Calculated properties

formula  space group  case  method  remark  result
indium zinc oxide (amorphous, 1 In per 5 Zn)  -  Zn atom (with a share of the trapped electrons; neighbours O at 2.00, 2.04 and 2.07 Å; nearest metal Zn at 2.82 Å; 1.68 Å from the defect) at an O vacancy (charge 0; the missing O was bonded to 4 Zn; nearest metals Zn at 1.7 Å, Zn at 1.8 Å, Zn at 1.9 Å, Zn at 2.1 Å and Zn at 3.2 Å)  LAK on r²SCAN geometries  such values missed their lab check; a learned potential made the glass; it may ionize in a larger cell; the sign means little, as η is near 1  quadrupole coupling C_Q of ⁶⁷Zn 18.8 MHz; field-gradient asymmetry η 0.85
(101) surface of α-cristobalite SiO2 with 4.9 Q³ silanols/nm²  -  band of the Si-O stretch of OH bonded to Si and Zn (one mode per cell) at the reacting site before the step Zn-O-H* + Hf(NMe2)4 → Zn-O-Hf(NMe2)3* + HNMe2 (earlier: ZnMe2 binds at O-H and loses Me as CH4, then H2O replaces the grafted group's Me with OH, releasing CH4), in-plane cell area of 1.6 nm²  PBEsol  -  mean length of the stretching bonds 1.670 Å
Fd-3m germanium host with beryllium impurities at 3.12% occupancy of the Ge site (1.4×10²¹ cm⁻³)  -  periodic dopants in the neutral charge state, undoped r2SCAN lattice vectors, spin-orbit effects omitted, bottom of the conduction band taken at L  TASK on r²SCAN geometries  not checked against measurements  number of free holes per dopant 2
ruthenium  #194  solute Co on the (0001) surface, A step (close-packed, square microfacet) of the unreconstructed stepped (01-19) surface, 10.5 Å mean terrace width, A/B steps alternating, 1 Co every 8.1 Å along the step  r²SCAN+rVV10 on rescaled PBEsol geometries  this method missed its lab check; a single point with large forces left, so relaxing it would change the energy; the sites may be in unlike magnetic states; this functional magnetizes the slab; a lower electronic state may be missing  binding energy to the step (from its best terrace site to its best step site, positive if it gathers at steps) 0.32 eV; change in the step energy per length (on moving the Co from the terrace to the step) -39 meV/Å; log10 of the ratio of its best step site's occupancy to its best terrace site's (dilute Boltzmann estimate at 25 °C) 5.4; log10 of the ratio of its best step site's occupancy to its best terrace site's (dilute Boltzmann estimate at 200 °C) 3.4; log10 of the ratio of its best step site's occupancy to its best terrace site's (dilute Boltzmann estimate at 400 °C) 2.4
alpha-alumina  -  oxygen self-interstitial neighboring substitutional germanium on the aluminum site, most stable geometry for each charge state  HSE06  the pair may not be bound; not checked against measurements  change in formation energy at a hydrostatic volume change of -1.5% (charge +1, Fermi level at the valence band top) 234 meV; change in formation energy at a hydrostatic volume change of +1.5% (charge +1, Fermi level at the valence band top) -226 meV; change in formation energy at +2% biaxial strain in the (001) plane (charge +1, Fermi level at the valence band top) -374 meV; change in formation energy at -1% strain under uniaxial stress along [100] in the most favourable orientation (charge +1, Fermi level at the valence band top) 68 meV; change in formation energy at +1% strain under uniaxial stress along [100] in the most favourable orientation (charge +1, Fermi level at the valence band top) -87 meV
the reaction Ti(C6H6)* → Ti* + C6H6* on N/Ti-terminated TiN(100)  -  -  RPBE//rev-vdW-DF2  this method puts whole depositions too far uphill  reaction energy (each species adsorbed separately) 1.91 eV
zinc-blende-type GaN alloyed with Sr and Hf at cation fractions of 4.17% and 4.17%, respectively  -  unstressed, disorder represented by a single Ga44Sr2Hf2N48 quasirandom cell  HSE06 on r²SCAN+rVV10 geometries  not checked against measurements  energy relative to the wurtzite phase 42.6 meV per formula unit
the gas-phase protolysis Ga(C2H5)2Cl + HCl → Ga(C2H5)Cl2 + C2H6  -  -  ωB97X-D3(BJ)  -  Ga-C distance (reacting bond in the first reactant) 1.96 Å; Ga-C Mayer bond order (reacting bond in the first reactant) 1.03; Hirshfeld charge on the Ga in the first reactant 0.51 e; H-Cl distance (reacting bond in the second reactant) 1.28 Å; H-Cl Mayer bond order (reacting bond in the second reactant) 0.99
gaseous ScCl3(PMe3)⁻  -  doublet, anion of: trichloro(trimethylphosphine)scandium  ωB97X-D3(BJ)  -  zero-point energy 3.209 eV
BaTiO3-based perovskite alloy with 2 Bi on the Ba sublattice and 2 Sc on the Ti sublattice per 8 formula units  -  single SQS realization, lattice and atoms fully relaxed at zero pressure, Cm, axes apc ≤ bpc ≤ cpc  PBEsol on r²SCAN+rVV10 geometries  not checked against measurements  mean Born effective charge of Ti along a 5.91 e; mean Born effective charge of Ti along b 5.91 e; mean Born effective charge of Ti along c 5.03 e; mean Born effective charge of Sc along a 4.63 e; mean Born effective charge of Sc along b 4.63 e; mean Born effective charge of Sc along c 4.60 e
clean Cu(111) surface after addition of 6.1 O/nm²  -  recoil ejection of Cu from the surface, outward normal recoil of Cu (9 Cu-Cu, 1 Cu-O surface bonds, depth 1.13 Å below the top atom), cell area 0.66 nm², 0 K  PBEsol on r²SCAN geometries  the same calculation in r2SCAN missed its lab check on differences between elements' cohesive energies  frozen-atom removal energy (to take neutral Cu far away with every atom frozen) 5.35 eV
germanium grain-boundary diffusion along the CSL Σ5 (310)[001] symmetric tilt boundary in face-centred cubic rhodium  -  -  r²SCAN  this method missed its lab check  segregation energy from its most stable site in bulk Rh (negative if bound) -0.61 eV
bixbyite yttrium oxide  -  substitutional hafnium on the yttrium site neighboring substitutional germanium on the yttrium site, charge -2, on the Y site with 6 O at 2.28 Å and the Y site with 6 O at 2.25 to 2.33 Å, atom: Hf with 6 O at 1.97 to 2.22 Å, part of the defect  HSE06 ΔSCF on r²SCAN geometries  such values missed their lab check, which had only other elements; the frozen core may make Hf's shifts 10 to 20% too large  core-level Hf 4f binding-energy shift (relative to Hf on Y's site at charge +1) -1.28 eV
wurtzite AlN  P63mc  Ge on Al's site next to interstitial N, charge 0, Cs symmetry  HSE06 at r²SCAN's lattice  -  bond length N-N (at the defect) 1.460 Å
indium zinc oxide (amorphous, 1 In per 3 Zn)  -  Zn atom (bonded to 3 O; to 4 O without the defect; 3.04 Å from the defect) at interstitial H (charge -1; as a hydroxyl; nearest metals Zn at 2.4 Å, Zn at 2.9 Å, In at 2.9 Å, Zn at 2.9 Å and In at 3.0 Å)  r²SCAN  not checked against measurements; a learned potential made the glass; it may ionize in a larger cell; metals trap two of the electrons, and in HSE06 such forms are almost never as stable as charge +1; includes a lasting rearrangement of the glass; without the cell's charged background, about 0.2 eV higher per unit of positive charge; with the core hole its sign may differ  initial-state Zn 1s binding-energy shift (relative to its element's mean in the defect-free film) 0.47 eV; initial-state Zn 1s binding-energy shift (relative to the same atom without the defect) 0.82 eV
HZO  #7  substitutional fluorine on the oxygen site neighboring substitutional aluminum on the hafnium site, polar orthorhombic phase, Hf and Zr in alternate (001) planes, charge -1, spin 1/2, on the O site with 2 Hf and 1 Zr at a mean 2.11 Å, about C1 symmetry, nucleus: O with 2 Zr at 2.13 to 2.18 Å and 2 Hf at 2.13 to 2.29 Å, 2.18 Å from the atom with the most spin  HSE06  -  isotropic ¹⁷O hyperfine coupling a -8.80 MHz; axial ¹⁷O hyperfine coupling b (A∥ = a + 2b) -5.68 MHz; quadrupole coupling eQVzz/h of ¹⁷O 1.06 MHz; field-gradient asymmetry η 0.88; net spin on the atom (in its Voronoi cell) 0.071 electrons; net s spin on the atom (in its PAW sphere) 0.001 electrons